At the AK13 level, orthorhombic CdCuCsSe$_{2}$ (Cmme) shows an average high-frequency dielectric constant of 4.330 and an isotropically averaged refractive index n(λ → ∞) of 2.081.